| Compound | Symmetry | Theory | Remark | Result | measured |
|---|---|---|---|---|---|
| Ga3AlN2Sb2 | R3m | HLE17 | - | theoretical bandgap 0.0 eV | - |
| Ba2TaNO3 | Cmcm | r²SCAN | doubtful: two programs disagree under PBEsol | lowest Γ-point phonon frequency excluding acoustic modes (imaginary reported as negative) -59.62 1/cm | - |
| V2FePd5 | I4/mmm | GGA-PBEsol | - | theoretical bandgap 0.0 eV | - |
| BaGeF | R-3m | GGA-PBEsol | without LO-TO splitting | highest Γ-point phonon frequency 237 1/cm | - |
| hexagonal MnCoGe | P63/mmc | r2SCAN+SOC | - | magnetic moment 1.4 μB/atom | saturation moment per atom 0.92 μB (Ni2In type, approximate) |
| ScTiAu4Al2 | P4/mmm | GGA-PBEsol | - | lowest Γ-point phonon frequency excluding acoustic modes (imaginary reported as negative) 19.67 1/cm | - |
| RuNiGe2 | P4/mmm | GGA-PBEsol | - | bulk modulus 194 GPa | - |
| SeO2 | Fdd2 | DD-r2SCANH+SOC | - | theoretical bandgap 4.4 eV | - |